Compound	Symmetry	Functional	Result
Mo-Cu-Al compound Mo₂CuAl₅	P4/mmm	r2SCAN	Mo 4d PDOS per atom integrated over occupied states 5.7; centroid of the occupied Mo 4d PDOS (EF = 0) -2.40 eV; Cu 3d PDOS per atom integrated over occupied states 9.7; centroid of the occupied Cu 3d PDOS (EF = 0) -3.23 eV; Al 3p PDOS per atom integrated over occupied states 2.1; centroid of the occupied Al 3p PDOS (EF = 0) -4.12 eV
Mg8Pt2Ag	Imm2	r2SCAN	Pt 5d PDOS per atom integrated over occupied states 9.5; centroid of the occupied Pt 5d PDOS (EF = 0) -3.34 eV; Ag 4d PDOS per atom integrated over occupied states 9.9; centroid of the occupied Ag 4d PDOS (EF = 0) -5.59 eV
C₁₀H₁₄O	Cmc2₁	r2SCAN+rVV10	C 2p PDOS per atom integrated over occupied states 2.9; occupied C 2p band center relative to the valence band maximum -4.72 eV; H 1s PDOS per atom integrated over occupied states 0.7; occupied H 1s band center relative to the valence band maximum -5.04 eV; O 2p PDOS per atom integrated over occupied states 4.6; occupied O 2p band center relative to the valence band maximum -3.56 eV
lanthanum platinum silicide La₂PtSi₃	Fmmm	r2SCAN	La 5d PDOS per atom integrated over occupied states 2.1; centroid of the occupied La 5d PDOS (EF = 0) -2.47 eV; La 4f PDOS per atom integrated over occupied states 0.2; centroid of the occupied La 4f PDOS (EF = 0) -2.07 eV; Pt 5d PDOS per atom integrated over occupied states 8.9; centroid of the occupied Pt 5d PDOS (EF = 0) -3.89 eV